[rev-vdW-DF2] tetragonal Y₂Sc₂InN₅ (space group I4/mmm): calculated E_gap = 0.3 eV
[DFT-PBEsol] tetragonal Na₂Mn₂AsSb (space group P4mm): calculated E_gap = 0.2 eV